When OsTi$_{4}$Hf (No. 12) is calculated with r2SCAN, the unsigned quadrupole coupling constant (QCC) of Os is 166 MHz and the Os NQR frequency ν$_{NQR}$ (highest line) is 85.7 MHz. We ran r2SCAN on GaAuCuMg$_{3}$Y$_{3}$ (No. 174) and found that its unsigned quadrupole coupling constant (QCC) of Au is 322 MHz and its Au NQR frequency ν$_{NQR}$ (highest line) is 161 MHz. When AuIrMg$_{2}$ (No. 123) is calculated with r2SCAN, the unsigned quadrupole coupling constant (QCC) of Ir is 74.4 MHz, the Ir NQR frequency ν$_{NQR}$ (highest line) is 37.2 MHz, the electric field gradient V$_{zz}$ at Au is -24.4 ×10²¹ V/m², the electric field gradient asymmetry η at the gold nucleus is 0.00, the unsigned quadrupole coupling constant (QCC) of Au is 323 MHz and the Au NQR frequency ν$_{NQR}$ (highest line) is 162 MHz. We ran r2SCAN+rVV10 on AlAu$_{2}$BaSe$_{4}$ (No. 23) and found that its unsigned quadrupole coupling constant (QCC) of Au is 289 MHz and its Au NQR frequency ν$_{NQR}$ (highest line) is 145 MHz.